{"formula": "hydroxylated m-HfO2(-111) with terminal and bridging OH coverages of 2.3 and 2.3 nm⁻²", "case": "surface Hf atom (bonded to 6 O, and to N of the adsorbate; 1.9 Å below the adsorbate-free surface's top heavy atom) beside the adsorbed product of the step OH* + aniline → NHPh* + H2O, 0.76 nm⁻² coverage", "xc": "HSE06 ΔSCF on r2SCAN+rVV10 geometries", "remark": "its lab check passed, but had no case like this; the product may have lower forms; less sure for a transition metal in a compound", "binding energy offset of the hafnium 4f7/2 photoemission peak from the substrate's own peak [eV]": -0.31}